formula	space group	system	theory	result
ordered Si0.5Ge0.5	#156	at p = 2 GPa	DFT-PBEsol	cell length a 3.901 Å; c-axis lattice parameter 9.546 Å; theoretical density 3.988 g/cm3; mean nearest-neighbor separation 2.372 Å; minimum first-shell distance around Ge 2.388 Å; maximum first-shell Ge–neighbour separation r_max 2.436 Å
Mg5In	#155	-	DFT-r2SCAN	cell volume per atom 22 Å^3/atom